Compound, Space group, System, Functional, Remark, Result
Mo₂V₃ (112̄0) surface, R3̄m, t_film = 6.3 Å, MS-B86bl, -, DOS within ~0.2 eV of E_F 1.293 states/eV per atom
ZnHg₂CdS₄, I4̄2m, "B-on-Zn substitution, 1 out of 4", SG4, -, theoretical largest E_g near the Fermi energy 0.370 eV; theoretical highest occupied to lowest unoccupied eigenvalue gap 0.000 eV
In₂Pd₉Sb, P4/mmm, -, r2SCAN+D3(BJ), -, DOS within ~0.4 eV of E_F 0.557 states/eV per atom
VMnTlCl₆, P312, -, SevenNet-0 (machine-learned potential), -, Hill-averaged shear modulus G_H 7.46 GPa; modulus of elasticity (Hill average) 20.25 GPa; C11 38.06 GPa; C12 19.21 GPa; C13 18.18 GPa; C33 28.63 GPa
orthorhombic VGdO₃ (0 0 1) surface, -, t_film = 10.5 Å, PBEsol, not the ground state, DOS within ~0.2 eV of E_F 0.670 states/eV per atom; spin polarization P close to the Fermi level 40.29 %; max. atomic spin moment m_s 6.875 μ_B
Cr₂MnTeO₈, Cmmm, "neutral O monovacancy (next to 1 Cr, 1 Mn and 1 Te), periodic cell with 24 atoms", PBEsol, not the ground state, average outward relaxation of the first-neighbor shell around the defect 0.022 Å; max. displacement of host atoms 0.260 Å
RhBa₂, P3̄m1, -, r²SCAN, -, unit-cell edge length a 4.539 Å; unit cell dimension c 21.59 Å
GaAgSc, Immm, -, r²SCAN, -, theoretical band gap 0.00 eV
Mg3PtAu2, P4/mmm, -, HSE06, -, DOS within ~0.2 eV of E_F 0.251 states/eV per atom
BeGeSb₂ (1 1 0) surface, I4̄2d, t_film = 10.3 Å, MS-B86bl, doubtful: the gap is so narrow that the bands may be crossed or inverted, theoretical smallest direct gap 0.423 eV
Al₇Cu₂Y₂Ca, C2/m, "neutral Y monovacancy, 36-atom supercell, elemental reference states", MACE-MPA-0 (machine-learned potential), -, defect formation energy 2.50 eV
Ni₄Fe (1 0 0) surface, C2/m, t_film = 7.1 Å, MEAM (force field), -, surface energy 2.00 J m⁻²
Bi₃NaO₄Br₂ (1 1 0) surface, Amm2, t_film = 7.8 Å, N12, -, ionization potential 5.22 eV
tetragonal YC2, I4/mmm, "Hf substituting for Y, 1 in 8", r²SCAN, -, ΔE_sub 1.20 eV
Rh₇V₃, C2/m, -, SevenNet-l3i5 (machine-learned potential), doubtful: it relaxed to a cell whose proportions differ from the given one's by over 8%, bulk modulus 225 GPa
Ta₂ThO₇, C2/m, "F-on-O substitution (site 1 of 7), 1 out of 28", r²SCAN, -, ΔE_sub 0.86 eV
alpha-tungsten diphosphide (0 1 0) surface, -, t_film = 4.7 Å, r²SCAN, -, mean nearest-neighbour (NN) spacing 2.391 Å; film thickness measured between the outermost atomic centers 3.321 Å; minimum atomic pair distance r_min 2.214 Å
Co₃WTi₄, P4/mmm, "Hf-on-Ti substitution (next to 4 Co, 6 Ti and 4 W), 1 out of 16", PET-OMat-S (machine-learned potential), -, ΔE_sub 0.34 eV
W₁₁NbTa₄, P4̄m2, "Hf-on-W substitution (site 2 of 7), dopant: Hf, 9.09%", r²SCAN, -, unit-cell edge length a 4.546 Å; unit cell dimension c 12.91 Å; average nearest-neighbor distance at the 8-coordinate dopant site 2.827 Å; ΔV/V (per-atom volumes) 1.629 %
RuMoNbC (112̄0) surface, P6̄m2, t_film = 4.5 Å, PBEsol, -, surface energy 2.94 J m⁻²
Ni₄PdCo, P4mm, -, HSE06, doubtful: the cell isn't fully relaxed, net spin moment 1.00 μ_B/atom
V₂ZnO₄, R3m, "neutral O monovacancy (site 2 of 4), 28-atom supercell, elemental reference states", PBEsol, -, defect formation energy 5.69 eV
Hf4Zr4MoW3Ir4, P-43m, -, r²SCAN, -, volume per atom 17.8 Å³/atom
Ni₃Si₄ (112̄0) surface, R3̄m, t_film = 3.6 Å, PBEsol, -, surface energy 1.78 J m⁻²